Computed values

crystal  symmetry  functional  remark  result  observed
chalcopyrite CuGaS2  -  HSE06  -  calculated least direct gap 2.20 eV; calculated band gap with spin-orbit coupling 2.20 eV  band gap 2.5 eV (chalcopyrite, 298 K), band gap 2.44 eV (chalcopyrite)
MgHg2Te3  Cc  HSE06  -  calculated least direct gap 1.05 eV  -
Tb2Ni2O7  Fd-3m  HSE06  4f levels left out  calculated least direct gap 1.75 eV  -
AgInGeS4  Pna21  HSE06  -  calculated least direct gap 2.61 eV  -